| crystal | space group | theory | remark | alloy formation enthalpy from the R3 parent compounds V3MoO6 and Ta3MoO6 [meV atom⁻¹] |
|---|---|---|---|---|
| Ta2VMoO6 | #146 | vdW-DF | doubtful: it includes the strain energy of another functional's geometry | -79.34 |